GGA-PBEsol predicts that Mn4HgO5 (space group I4/m) has a net magnetic moment μ of 1.91 μB/atom. PET-OMat-S (machine-learned potential) gives GaBP2 (space group R3m) a G_H of 69.52 GPa, an E_VRH of 170.7 GPa, an elastic tensor component C11 of 190.4 GPa, an elastic tensor component C12 of 48.08 GPa, an elastic tensor component C13 of 53.33 GPa and an elastic tensor component C33 of 258.3 GPa.